{"compound": "orthorhombic La2Pd3AuSb4", "space_group": "C222", "system": "As_Sb defect (site 2 of 3), 1/12 substitution", "method": "SG4", "density of states N(E) averaged over approximately EF ± 0.4 eV [states/eV per atom]": 0.367}
{"compound": "rhombohedral MgB", "space_group": "R-3m", "system": "neutral V_B defect, calculated in a cell of 52 atoms", "method": "v2-sregTM", "density of states N(E) averaged over approximately EF ± 0.4 eV [states/eV per atom]": 0.199}
{"compound": "KSrNb2O6", "space_group": "Cmmm", "method": "PBEsol", "density of states N(E) averaged over approximately EF ± 0.4 eV [states/eV per atom]": 0.177}
{"compound": "tetragonal VFeIrRh", "space_group": "I-4m2", "method": "PBEsol", "remark": "doubtful", "density of states N(E) averaged over approximately EF ± 0.4 eV [states/eV per atom]": 0.915, "largest on-site spin moment [μ_B]": 2.315}
{"compound": "rhombohedral MoV4SSe9", "space_group": "R3m", "method": "rVV10", "density of states N(E) averaged over approximately EF ± 0.4 eV [states/eV per atom]": 0.345, "spin polarisation near the Fermi level [%]": -37.84, "largest on-site spin moment [μ_B]": 0.925}
{"compound": "hexagonal ZrPd2Sb", "space_group": "P6_3/mmc", "method": "r²SCAN", "density of states N(E) averaged over approximately EF ± 0.4 eV [states/eV per atom]": 0.516}
{"compound": "trigonal Sr3ScTa2O9", "space_group": "P-3m1", "system": "neutral Sc_Sr defect (site 1 of 2), calculated in a cell of 30 atoms", "method": "BEEF-vdW", "density of states N(E) averaged over approximately EF ± 0.4 eV [states/eV per atom]": 0.347}
{"compound": "tetragonal Ca2TiPd3Sb4", "space_group": "P-4m2", "system": "neutral Sb_Pd defect (4-fold site), calculated in a cell of 30 atoms", "method": "r²SCAN", "density of states N(E) averaged over approximately EF ± 0.4 eV [states/eV per atom]": 0.421, "spin polarisation near the Fermi level [%]": 6.16, "net μ_spin per cell [μ_B]": 0.319, "largest on-site spin moment [μ_B]": 0.211}